| formula | space group | theory | remark | result |
|---|---|---|---|---|
| cubic Co₄FeTi | F4̄3m, no. 216 | PBEsol | - | electronic DOS in a window of about ±0.2 eV centered on the Fermi energy 1.091 states/eV per atom; spin polarisation near the Fermi level -58.25 %; maximum spin magnetic moment on a single atom 2.718 μB |
| TaHg3 | P-6m2 | r2SCAN | without LO-TO splitting | ω_max(Γ) 152 1/cm |